DFT results

La_Hf-Li_i in m-hafnia (charge +1, spin 1/2, about C1 symmetry, nucleus: Hf with 7 O at 1.99 to 2.26 Å, 2.23 Å from the atom with the most spin) was studied in HSE06 (remark: the isotropic part lacks core polarization), where its ¹⁷⁷Hf principal hyperfine coupling constant (smallest in magnitude) equals -18.8 MHz, its principal component of A(¹⁷⁷Hf) with the second-largest magnitude equals -19.7 MHz and its ¹⁷⁷Hf A-tensor eigenvalue of largest magnitude equals -21.7 MHz.